DFT results

Crystal, Space group, Case, Theory, Result
Te2 W1, -, "2D sheet, +0.75% in-plane biaxial strain", PBEsol, density of states within about 0.2 eV of the Fermi energy 0.161 states/eV per atom; strain energy per atom 1.561 meV/atom; average in-plane stress (tensile positive) 1.021 N/m
ThV2H2, P6/mmm, on the lattice of ThCu2H2, PBEsol, density of states within about 0.2 eV of the Fermi energy 0.953 states/eV per atom
hexagonal Re1 S4 Sn1, "P6̄m2, #187", -, LDA, density of states within about 0.2 eV of the Fermi energy 0.380 states/eV per atom
MoReS4, Cm, -1.2% uniaxial strain along [010], PBEsol, density of states within about 0.2 eV of the Fermi energy 0.419 states/eV per atom
tetragonal Ge2 W1, "I4/mmm, #139", -, PBE, density of states within about 0.2 eV of the Fermi energy 0.278 states/eV per atom; average band velocity magnitude at E_F 4.625 10⁵ m/s
rock-salt YSb, -, using the YBi cell parameters, TPSS, density of states within about 0.2 eV of the Fermi energy 0.137 states/eV per atom
η-Cu2In, P63/mmc, at 7.5 GPa, r2SCAN, density of states within about 0.2 eV of the Fermi energy 0.177 states/eV per atom
B1 TaC, -, -, PBE, density of states within about 0.2 eV of the Fermi energy 0.319 states/eV per atom; average band velocity magnitude at E_F 9.500 10⁵ m/s